Calculations on Ag2CuSnS4 (I-4) with PET-OMat-S (machine-learned potential) yield an enthalpy of formation of -0.24 eV atom⁻¹.